Calculated properties

[PBE0-D3(BJ)/SMD//B3LYP-D4] the aqueous cleavage of the Si-N bond of Si(NH2)2F-NHSiH3 (a cluster model of silicon nitride) by F⁻, 2 further explicit waters, etchant at 1 mol/L, associative path (remark: this method missed its lab check; in ωB97M-V/SMD it lies below a neighboring minimum, so is no barrier from that side): ΔG(isolated reactants → H-transfer TS4) at 25 °C = 52.4 kJ mol⁻¹
[ωB97M-V/C-PCM//B3LYP-D4] silicon nitride Si-N hydrolysis (aqueous, H2PO4⁻-assisted, cluster model Si(NH2)2(OH)-NHSiH3), plus 3 explicit H2O, etchant conc. 1 M, proceeding associatively (remark: this method missed its lab check; in ωB97M-V/SMD it lies below a neighboring minimum, so is no barrier from that side): ΔG(isolated reactants → H-transfer TS4) at 25 °C = -5.5 kJ mol⁻¹
[LC-ωPBE-D3(BJ)/SMD//B3LYP-D4] Si–N bond cleavage by aqueous OH⁻ in the silicon nitride cluster model Si(NH2)(OH)2-NHSiH3, plus 3 explicit H2O, etchant conc. 1 M, proceeding associatively (remark: this method missed its lab check; in ωB97M-V/SMD it lies below a neighboring minimum, so is no barrier from that side): ΔG(isolated reactants → H-transfer TS4) at 25 °C = 40.8 kJ mol⁻¹, Gibbs energy of the fifth transition state relative to the separated reactants (Si-N breaks and H transfer, 25 °C) = 43.9 kJ/mol
[PBE0-D3(BJ)/SMD//B3LYP-D4] aqueous reaction Si(NHSiH3)(NH2)2-NHSiH3 + HF + H3O⁺ (Si–N cleavage, silicon nitride cluster model), 3 additional explicit water molecules, 1 M preassociated etchant, associative pathway (remark: this method missed its lab check): free energy of TS4 (2 hydrogen transfers) relative to the isolated reactants at 25 °C = -52.7 kJ mol⁻¹, ΔG(INT4) vs. separated reactants (adduct, 25 °C) = -117.6 kJ mol⁻¹, free-energy difference at 25 °C (fifth transition state, with Si–N cleavage, minus separated reactants) = -80.5 kJ mol⁻¹, product-complex free energy at 25 °C, referenced to the free reactants = -127.9 kJ mol⁻¹
[r²SCAN-D4/SMD//B3LYP-D4] the aqueous cleavage of the Si-N bond of Si(NH2)3-N(CH3)SiH3 (a cluster model of SiCN) by HF with H3O⁺, 3 further explicit waters, etchant at 1 mol/L, its parts already together, associative path (remark: this method missed its lab check; in ωB97M-V/SMD it lies below a neighboring minimum, so is no barrier from that side): ΔG(isolated reactants → H-transfer TS4) at 25 °C = -135.0 kJ mol⁻¹
[ωB97M-V/SMD//B3LYP-D4] aqueous-phase Si–N bond breaking by NH3 in silicon nitride modeled by the Si(NH2)2F-NHSiH3 cluster, plus 3 explicit H2O, etchant conc. 1 M, proceeding associatively (remark: this method missed its lab check; in ωB97M-V/SMD it lies below a neighboring minimum, so is no barrier from that side): ΔG(isolated reactants → H-transfer TS4) at 25 °C = 66.8 kJ mol⁻¹
[ωB97M-V/SMD//B3LYP-D4] aqueous cleavage of the Si-O bond of Si(OPO(OH)2)(OSiH3)2-OSiH3 (a cluster model of SiO2) by water, neat H₂O, associative path, 3 added explicit H₂O (remark: this method missed its lab check): ΔG(TS4) vs. separated reactants (Si–O cleavage, 25 °C) = 42.7 kJ mol⁻¹, product-complex free energy at 25 °C, referenced to the free reactants = -3.8 kJ mol⁻¹
[LC-ωPBE-D3(BJ)/SMD//B3LYP-D4] aqueous cleavage of the Si-O bond of SiF3-OB(OH)3⁻ (a cluster model of borosilicate glass) by HF with H3O⁺, 3 additional explicit water molecules, 1 M preassociated etchant, associative pathway (remark: this method missed its lab check): ΔG(isolated reactants → H-transfer TS4) at 25 °C = -32.7 kJ mol⁻¹, ΔG(INT4) vs. separated reactants (adduct, 25 °C) = -34.0 kJ mol⁻¹, free-energy difference at 25 °C (fifth transition state, with Si–O cleavage, minus separated reactants) = -18.1 kJ mol⁻¹, product-complex free energy at 25 °C, referenced to the free reactants = -35.1 kJ mol⁻¹
[ωB97M-V/SMD//B3LYP-D4] aq. HO2⁻ oxidation of SiF3-SnH3 (Si-Sn bond, cluster model for SiGeSn), explicit solvation by 3 extra waters, 1 molar etchant, oxidation in more than one elementary step (remark: this method missed its lab check; in ωB97M-V/SMD it lies below a neighboring minimum, so is no barrier from that side): ΔG(isolated reactants → H-transfer TS4) at 25 °C = -52.9 kJ mol⁻¹
[LC-ωPBE-D3(BJ)/SMD//B3LYP-D4] the aqueous cleavage of the Si-N bond of SiH(NH2)2-NHSiH3 (a cluster model of hydrogen-rich nitride or polysilazane) by water, 3 further explicit waters, in pure water, associative path (remark: this method missed its lab check): ΔG(TS4) vs. separated reactants (Si–N cleavage, 25 °C) = 12.0 kJ mol⁻¹, product-complex free energy at 25 °C, referenced to the free reactants = -47.6 kJ mol⁻¹
[DLPNO-CCSD(T)/CBS//B3LYP-D4 plus ωB97M-V/SMD solvation] Si–N bond cleavage in Si(NH2)F2-NHSiH3 (silicon nitride cluster model) via acid hydrolysis with aqueous H3O⁺, plus 3 explicit H2O, etchant conc. 1 M, proceeding associatively (remark: this method missed its lab check): ΔG‡ of TS4 measured from the separated reactants (Si–O bond-forming step, 25 °C) = -17.1 kJ mol⁻¹, ΔG(INT4) vs. separated reactants (adduct, 25 °C) = -41.5 kJ mol⁻¹, Gibbs energy of the fifth transition state relative to the separated reactants (Si-N breaks and H transfer, 25 °C) = 2.6 kJ/mol, product-complex free energy at 25 °C, referenced to the free reactants = -75.7 kJ mol⁻¹
[ωB97M-V/SMD//B3LYP-D4] the aqueous cleavage of the Si-F bond of Si(OSiH3)3-F (a cluster model of fluorinated SiO2) by water, 3 further explicit waters, in pure water, associative path (remark: this method missed its lab check): Gibbs energy of the fourth transition state relative to the separated reactants (Si-F breaks and 2 H transfers, 25 °C) = 66.2 kJ/mol, product-complex free energy at 25 °C, referenced to the free reactants = 35.7 kJ mol⁻¹
[LC-ωPBE-D3(BJ)/SMD//B3LYP-D4] SiF3-OB(OH)2 + F⁻ reaction in water (Si-O cleavage, borosilicate glass cluster model), plus 3 explicit H2O, etchant conc. 1 M, proceeding associatively (remark: this method missed its lab check): ΔG(TS4) vs. separated reactants (Si–O cleavage, 25 °C) = -12.4 kJ mol⁻¹, product-complex free energy at 25 °C, referenced to the free reactants = -35.4 kJ mol⁻¹
[DLPNO-CCSD(T)/CBS//B3LYP-D4 plus ωB97M-V/SMD solvation] hydrolysis of the Si–O bond in the SiO2 cluster model Si(OH)2F-OSiH3 by H2O in aqueous solution, neat H₂O, associative path, 3 added explicit H₂O (remark: this method missed its lab check): ΔG(TS4) vs. separated reactants (Si–O cleavage, 25 °C) = 60.0 kJ mol⁻¹, product-complex free energy at 25 °C, referenced to the free reactants = 26.0 kJ mol⁻¹
[LC-ωPBE-D3(BJ)/SMD//B3LYP-D4] H3PO4-promoted Si–O bond cleavage by water in the aluminum silicate cluster Si(OH)3-OAl(OH)2(H2O) in aqueous solution, plus 3 explicit H2O, etchant conc. 1 M, proceeding associatively (remark: this method missed its lab check; includes the metal's uptake of water; the metal may hold too few waters; forms with a further bridge, which can be much lower, were left out): ΔG(TS4) vs. separated reactants (Si–O cleavage, 25 °C) = 55.6 kJ mol⁻¹, product-complex free energy at 25 °C, referenced to the free reactants = 17.3 kJ mol⁻¹
[PBE0-D3(BJ)/SMD//B3LYP-D4] hydrolysis of the Si–O bond in the SiO2 cluster model Si(OSiH3)F2-OSiH3 by H2O in aqueous solution, neat H₂O, associative path, 3 added explicit H₂O (remark: this method missed its lab check): ΔG(TS4) vs. separated reactants (Si–O cleavage, 25 °C) = 48.3 kJ mol⁻¹, product-complex free energy at 25 °C, referenced to the free reactants = 23.1 kJ mol⁻¹